| compound | case | theory | remark | net Bader charge on the reacting Hf atom at the saddle point [e] | net Bader charge on the reacting F atom at the saddle point [e] | net Bader charge on the reacting Si atom at the saddle point [e] | net Bader charge on the reacting Cl atom at the saddle point [e] |
|---|---|---|---|---|---|---|---|
| fluorinated monoclinic HfO2(-111), with 18.3 F per nm² | ligand transfer F* + SiFCl3 → Cl* + SiF2Cl2, which hands Cl to a top Hf atom (originally bonded to 5 F and 3 O), 1.31 nm² cell | r2SCAN+rVV10 | the starting site has a lower form; the surface is metastable, as it has a lower form | 2.81 | -0.83 | 3.15 | -0.67 |